Simulation summary

Within DFT-r2SCAN, a (11-20) slab of Zn2PdBa [R3m] (6.6 Å film) is found to have a density of states within about 0.2 eV of the Fermi energy of 0.539 states/eV per atom. Sn2Ti3N5 [C2/m] was studied in DFT-PBEsol, where its lattice parameter along the a axis equals 11.62 Å, its b-axis lattice constant equals 3.073 Å, its c-axis lattice parameter equals 7.736 Å, its ρ_calc equals 6.299 g/cc, its average nearest-neighbor distance equals 2.039 Å and its lattice angle β of the conventional cell equals 120.6 degrees. Within DFT (LDA), neutral interstitial Zr (Zr(i)) in ZrHfCS [P63mc] (32-atom cell) is found to have a density of states within about 0.4 eV of the Fermi energy of 0.328 states/eV per atom. Within DFT-PBEsol, a (110)-oriented film of NiMoTiHf (about 9 Å thick, with Co for the outermost Ni) (remark: doubtful) is found to have a net magnetization of 0.03 μ_B/atom. Within DFT-r2SCAN, a neutral vacant In site (VIn) in Sn2InNi9 [P4/mmm] (48-atom cell, from the pure elements) is found to have a defect formation enthalpy ΔH_f of 2.71 eV. Within MACE-MPA-0 (machine-learned potential), ZnAcAsO [P4/nmm] is found to have a bulk modulus K of 71 GPa. A (10-10)-oriented film of InAg2Ca (about 8 Å thick (on the ordered crystal's own axes)) was studied in HISS, where its calculated band gap equals 0.00 eV. Within DFT-r2SCAN, a neutral interstitial C atom (C(i)) in IrTiGe [Pnma] (24-atom cell) is found to have a density of states within about 0.4 eV of the Fermi energy of 0.568 states/eV per atom. A (001)-oriented film of Al8Rh2Fe (about 11 Å thick (on the ordered crystal's own axes), with Si for the outermost Al) was studied in HISS, where its calculated band gap equals 0.00 eV. Within DFT-r2SCAN, a neutral vacant Al site (VAl) (site 1 of 2) in Al2NiIrMo12 [Pmm2] (32-atom cell) (remark: doubtful: the average over energy may be far from the value at the Fermi level itself, and can even change the other way) is found to have a density of states within about 0.4 eV of the Fermi energy of 0.836 states/eV per atom. Within DFT-PBEsol, a (110) slab of RuBa2LiO6 [Fm-3m] (8.5 Å film) is found to have a net magnetization of 0.02 μ_B/atom. Within HSEsol, SnCdO3 [P21/m] is found to have an effective mass of electrons of 0.25 m_0. Within DFT-r2SCAN, a neutral interstitial C atom (C(i)) in Zr8NO3 [C2/m] (36-atom cell) is found to have a density of states within about 0.4 eV of the Fermi energy of 0.387 states/eV per atom. A neutral La-on-Mg antisite (LaMg) (next to 1 Au, 5 La, 4 Mg and 2 Pd) in AuPdLa2Mg4 [Amm2] (32-atom cell) was studied in DFT-PBEsol, where its density of states within about 0.4 eV of the Fermi energy equals 0.672 states/eV per atom. A neutral Se-on-Sb antisite (SeSb) in SbSeCl [P21/m] (24-atom cell) was studied in rVV10 (remark: doubtful: the moment doesn't fit the electron count, so bands are partly filled on this k-mesh), where its total magnetic moment per cell equals 0.715 μ_B and its largest atomic spin magnetic moment equals 0.177 μ_B. zinc blende MnSe was studied in SevenNet-l3i5 (machine-learned potential), where its longitudinal sound velocity v_l (polycrystalline) equals 3.867 km/s, its polycrystalline transverse sound velocity equals 1.129 km/s and its θ_D from the mean sound velocity equals 129.0 K. As measured, MnSe (cubic, Fm-3m) has a Debye temperature of 360 K. A Hg dopant on an Al site (HgAl) in AlNi3Ca2Si4 [P-4m2] (1 in 4) was studied in HISS, where its density of states within about 0.4 eV of the Fermi energy equals 0.280 states/eV per atom. W [Pm-3n] was studied in HISS, where its density of states within about 0.4 eV of the Fermi energy equals 0.240 states/eV per atom. Within DFT-r2SCAN, ordered In0.25Ga0.75As0.5Sb0.5 [P-4m2] is found to have a cell volume per atom of 27.2 A^3/atom. Within DFT-PBEsol, InRhZrMg [F-43m] is found to have a direction-averaged hole mass m_h (harmonic mean) of 0.777 m_0, a VRH shear modulus G of 48.49 GPa, an E_Hill of 129.0 GPa, a C11 of 154.0 GPa and a C12 of 113.2 GPa. The (11-20) surface of SrIrCuZn [R3m] (6.4 Å film) was studied in DFT-r2SCAN, where its WF equals 3.53 eV. Ga2PdSrSi [C2] was studied in DFT-HSE06, where its calculated band gap equals 0.00 eV. Within DFT-PBEsol, AlAuTi [I4mm] is found to have a formation energy per atom of -0.47 eV atom⁻¹. Within DFT-r2SCAN, a neutral As-on-Ga antisite (AsGa) (site 2 of 4) in ordered GaAs0.125Sb0.875 [P2] (32-atom cell) is found to have an average outward relaxation of the first-neighbor shell around the defect of 0.127 Å and a maximum host-atom displacement of 0.128 Å. A (001) film of LaCoGe2 (about 8 Å thick, with Fe for the outermost Co) was studied in DFT-r2SCAN (remark: doubtful), where its net magnetization equals 0.25 μ_B/atom. Nb2TaSc3C6 [C2/m] was studied in PET-MAD-S 1.6 (machine-learned potential) (remark: without LO-TO splitting), where its ω_max(Γ) equals 680 cm^-1. Within r2SCAN+rVV10, Pb substituting for In in Sc4InSe6 [P21/m] (1 in 4) is found to have a density of states within about 0.4 eV of the Fermi energy of 0.325 states/eV per atom. Within PBEsol+DMFT, SnCo2Mn [Fm-3m] is found to have a largest local d moment surviving at long times in the paramagnet of 3.560 μ_B and a largest equal-time local magnetic moment of any d shell of 3.709 μ_B. Within DFT-PBEsol, Ga2CuPtCa [I-4m2] is found to have a lowest zone-centre optic mode frequency (negative when imaginary) of 68.78 cm^-1. A nanosheet of 1T-CrTe2 (1 layer) was studied in rev-vdW-DF2, where its formation energy per atom equals -0.03 eV atom⁻¹. Within DFT-PBEsol, a Ni dopant on a Pt site (Ni(Pt)) (site 2 of 5) in Zn3Pt12V [P4/mmm] (8.33% Ni) is found to have a density of states within about 0.4 eV of the Fermi energy of 0.836 states/eV per atom. Within DFT-PBEsol, a Te dopant on a Se site (TeSe) (site 2 of 3) in SrPSe3 [P21/c] (1 in 24) is found to have a substitutional energy of 0.58 eV.